an O monomer on Co(0001) was studied in RPBE, where its distance to the nearest Co atom (at its lowest site) equals 1.88 Å, its height above the clean surface's outermost atom (at its lowest site) equals 1.20 Å, its Bader charge (at its lowest site) equals -0.96 e, its magnitude of its Hirshfeld spin moment (at its lowest site) equals 0.18 μB and its energy in the hcp hollow less that in the fcc hollow equals -0.110 eV.